Calculated properties

LuScSe2O6F2 [#6] was studied in DFT (PBEsol) (remark: doubtful: the cell and its end members may not have kept one structure), where its mixing energy relative to ScSeO3F and LuSeO3F in the P21/m structure equals 11.63 meV/atom.